{"compound": "interstitial O at a high-Σ asymmetric grain boundary in bcc Mo (Σ75, (3 -4 0)/(2 -11 10), 52.2°)", "system": "site ranked 73 of 142 from the most stable by a learned potential, 0.67 solute atoms per nm²", "method": "r²SCAN", "remark": "not checked against measurements", "energy change on moving the solute from its most stable site in bulk Mo to this site (negative if bound) [eV]": -1.44}